PtS(100)/CaAgAs(0001) junction by r2SCAN+rVV10 => work of separation (WoS) 1.94 J/m^2, shortest nearest-neighbor distance across the interface 2.41 Å, interface dipole Δ 2.36 eV
Gd3NbO7(010)/Si(100) stack by r2SCAN+rVV10 with HSE06 band edges (remark: 4f levels left out) => E_v(Gd3NbO7) - E_v(Si) -2.83 eV, E_c(Gd3NbO7) - E_c(Si) 0.318 eV
Co3Ni on an amorphous Al2O3 substrate by r2SCAN with HSE06 band edges (remark: a learned potential made the glass; doubtful) => Φ_Bp 3.93 eV
RuGe(100)/Ag2SiS3(001) junction by r2SCAN+rVV10 => work of separation (WoS) 1.58 J/m^2, shortest nearest-neighbor distance across the interface 2.34 Å, interface dipole Δ -0.212 eV
Fm-3m Ag(111) on R-3m Ca2AsI(0001) by r2SCAN+rVV10 => shortest nearest-neighbor distance across the interface 2.97 Å, interface dipole Δ 0.678 eV
Ag2BaGeS4(001) contacted by δ-NbN(100) by r2SCAN+rVV10 with HSE06 band edges (remark: this method failed a lab check: a barrier's change between two metals on one substrate) => Φ_Bn 0.0122 eV, Φ_Bp 1.61 eV
Pnma CaTiO3(100) on Pnma Ca2Si(011) by r2SCAN+rVV10 => work of separation (WoS) 1.20 J/m^2, shortest nearest-neighbor distance across the interface 2.21 Å, interface dipole Δ 1.28 eV
I-42d CuPN2(101) on F-43m CuI(110) by r2SCAN+rVV10 => work of separation (WoS) 0.809 J/m^2, shortest nearest-neighbor distance across the interface 1.84 Å, interface dipole Δ 0.0125 eV
ZnSiN2(010)/AlN(11-20) stack, lattice match 2 by r2SCAN+rVV10 with HSE06 band edges => E_v(ZnSiN2) - E_v(AlN) 0.398 eV, E_c(ZnSiN2) - E_c(AlN) -0.367 eV
LaZn5(0001)/ilmenite-type CaSnO3(0001) junction by r2SCAN+rVV10 => shortest nearest-neighbor distance across the interface 2.30 Å, interface dipole Δ 3.83 eV
Al0.4375Ga0.5625As/Zn0.6875Mg0.3125S0.5625Se0.4375 on Ge(110) by HSE06+SOC (remark: this method failed a lab check: barrier for electrons) => E_c(Zn0.6875Mg0.3125S0.5625Se0.4375) - E_c(Al0.4375Ga0.5625As) -0.344 eV
Zr5Ti3N8 (R-3m) by r2SCAN => magnetization M 0.00 μ_B/atom